DFT results

Within r2SCAN+rVV10, the band of the symmetric Si-Cl stretch of Cl bonded to Si (mixed with the Si-Si stretch of SiH bonded to two Cl and Si; one mode per cell) at the reacting site after the step SiH2Cl2(g) → SiHCl2* + H* (at two bonded surface atoms (bare Si and bare Si)) on otherwise H-terminated Si(110) (simulation cell of 1.3 nm²) (remark: not checked against measurements; this method's intensities are noisy on Si and Ge, and weak ones by twofold or more; the product may have lower forms) is found to have an infrared intensity (per cell, field normal to the surface) of 31 km/mol.
Within DFT (PBEsol), the band of the antisymmetric deformation of CH3 bonded to O (6 modes per cell) at the reacting site after the step O-H* + Hf(OMe)4 → O-Hf(OMe)3* + MeOH on hydroxylated α-cristobalite SiO2(101) (single silanols, 4.9 OH/nm²) (simulation cell of 1.6 nm²) (remark: not checked against measurements; the product may have lower forms) is found to have an infrared intensity (per cell, field normal to the surface) of 5.7 km/mol.